(11-20)-oriented Cd2HgSSe2 surface in #156, slab thickness = 6.4 Å
functional: PBEsol
electron affinity: 4.32 eV

(110)-oriented Ra2CaWO6 surface in #225, slab thickness = 12.0 Å
functional: r²SCAN
electron affinity: 2.17 eV